| Formula | Space group | Theory | Result |
|---|---|---|---|
| Sc3Cu2Zn | P4/mmm, tetragonal | PET-OMat-S (machine-learned potential) | bulk modulus 79 GPa |
| BaRu2O8 | C2/m, monoclinic | DFT (LDA) | net moment 0.2 μB/atom |